According to r2SCAN on r2SCAN+rVV10 geometries, an unsupported (110) slab of rutile GeO₂ (space group P42/mnm) containing 6 cation layers (2×1 cell, bare, 2 Y_Ge + 1 V_O per 36 Å² cell, dopants in the second cation layer) (remark: not checked against measurements) has a solution energy (taking up bixbyite Y2O3 and giving off rutile GeO2) of 1.201 eV per Y and a change in the vacuum level difference across the slab relative to the undoped slab (surface closer to the dopants minus surface farther away) of -0.46 eV.